- α-Al2O3 (R-3c), Sn on Al's site, charge -1, no free-carrier scattering, 1e20 defects/cm³, averaged over directions: r2SCAN + T-matrix and Boltzmann transport (remark: this method missed its lab check on dopants that give free carriers; the defect's scattering is probably a little low; may not be converged in the phonon mesh) drop in κ_lat at T = 300 K 33 %, additional thermal resistivity at 300 K 12 m K/kW
- monoclinic indium gallium zinc oxide (InGaZnO₄) (#10), lithium replacing zinc (Li_Zn), Ga and Zn ordered in rows, charge -1, atom: Ga with 5 O at 1.87 to 2.05 Å, 3.1 Å from the defect: DFT-r2SCAN ground-state Bader charge of Ga 1.93 e, Ga Bader charge variation ΔQ with respect to the perfect lattice 0.00 e
- Hdmap adsorbed on Si-terminated NiSi2(111), Hdmap: 1-dimethylamino-2-propanol: rev-vdW-DF2 (remark: this method missed its lab check on binding energies) Gibbs adsorption energy within the harmonic approximation at 200 °C and 10 Pa 0.34 eV, Gibbs adsorption energy within the harmonic approximation at 300 °C and 10 Pa 0.62 eV, Gibbs adsorption energy within the harmonic approximation at 400 °C and 10 Pa 0.88 eV
- HCHO + F⁺ dissociation channel of the isolated, rearranged CH₂FO⁺ ion, parent molecule: fluoromethoxy radical: ωB97M-V//ωB97X-D3(BJ) (remark: not checked against measurements) dissociation energy (T = 0 K) 12.15 eV